pair of neutral Pd and Tl atoms in vacuum, pair energy minus the sum of the isolated-atom energies, lowest state found / scalar-relativistic CCSD(T) (remark: not checked against measurements) / potential energy of interaction with the atoms 0.9 Å apart 487.2 eV / potential energy of interaction with the atoms 1 Å apart 310.2 eV
an isolated pair of neutral Rb and In atoms, lowest electronic state found, relative to the separate atoms / scalar-relativistic Hartree-Fock (remark: not checked against measurements) / potential energy of interaction with the atoms 0.3 Å apart 10756.0 eV / potential energy of interaction with the atoms 0.35 Å apart 7346.6 eV / potential energy of interaction with the atoms 0.4 Å apart 5173.0 eV / potential energy of interaction with the atoms 0.45 Å apart 3647.8 eV / potential energy of interaction with the atoms 0.5 Å apart 2655.0 eV / potential energy of interaction with the atoms 0.6 Å apart 1522.6 eV